{"compound": "MgBeSe2", "space_group": "I-42d", "method": "PET-MAD-S 1.6+D3(BJ) (machine-learned potential)", "C44 [GPa]": 43.14, "Hill-averaged Poisson ratio": 0.291, "longitudinal acoustic velocity (polycrystalline average) [km/s]": 5.167, "polycrystalline transverse sound velocity [km/s]": 2.807, "Debye temperature from elastic constants [K]": 338.1}
{"compound": "tetragonal La2GaSi2", "space_group": "P4/mbm, #127", "method": "HISS", "computed bandgap energy [eV]": 0.0}
{"compound": "CaTi2N3", "space_group": "Immm", "method": "DFT (PBEsol)", "min. optical phonon freq. at Γ (imag. as negative) [1/cm]": 136.7, "dimensionless electron–phonon coupling λ_el-ph": 0.336, "300 K electron mean free path [nm]": 5.918}
{"compound": "Al4SbAsBi2", "space_group": "I-4", "method": "DFT (r2SCAN)", "average volume per atom [Å^3/atom]": 29}
{"compound": "orthorhombic Li2CdGeSe2Te2", "space_group": "Fmm2, #42", "system": "+2% (010) biaxial strain", "method": "DFT (PBEsol)", "average volume per atom [Å^3/atom]": 28}
{"compound": "cubic IrAsS", "space_group": "P213, #198", "system": "at the lattice parameters of IrSbS", "method": "DFT (PBEsol)", "static dielectric constant ε_0": 22}
{"compound": "tetragonal FeCo3Ga4", "space_group": "P4/mmm, #123", "method": "DFT (LDA)", "remark": "doubtful", "net spin moment [μB per atom]": 0.2}
{"compound": "tetragonal Cd3Se2Te", "space_group": "I-4m2, #119", "method": "DFT (PBEsol)", "average volume per atom [Å^3/atom]": 30}
{"compound": "kesterite Cu2ZnSnSe4", "system": "+4.5% [110]/[001] shear strain", "method": "DFT (r2SCAN)", "E(ε) − E(0) [meV per atom]": 5.454, "stress in shear [GPa]": 1.675}
{"compound": "cubic Ba2MgTeO6", "space_group": "Fm-3m, #225", "method": "DFT (PBEsol)", "average volume per atom [Å^3/atom]": 13}
{"compound": "rhombohedral NaBa2TlI6", "space_group": "R3, #146", "method": "hybrid DFT (HSE06)", "computed E_g (direct) [eV]": 4.552}
{"compound": "orthorhombic LaAgGa2Al", "space_group": "Imm2, #44", "method": "DFT (LDA)", "mean density of states in a window of roughly ±0.2 eV centred on E_F [states/eV per atom]": 0.249}
{"compound": "tetragonal HfPdZnSi2", "space_group": "I-4m2, #119", "method": "optB88-vdW", "average volume per atom [Å^3/atom]": 16}
{"compound": "cubic MoFe2Al", "space_group": "Fm-3m, #225", "method": "MS2", "remark": "not the ground state", "average volume per atom [Å^3/atom]": 12}
{"compound": "Ag4Sn", "space_group": "C2/m", "method": "PET-MAD-S 1.6 (machine-learned potential)", "remark": "doubtful; without LO-TO splitting", "highest Γ-point phonon frequency [1/cm]": 130}
{"compound": "triclinic SrPtSe6", "space_group": "P-1, #2", "method": "DFT (PBEsol)", "polycrystalline transverse sound velocity [km/s]": 1.444, "Debye temperature from elastic constants [K]": 154.8}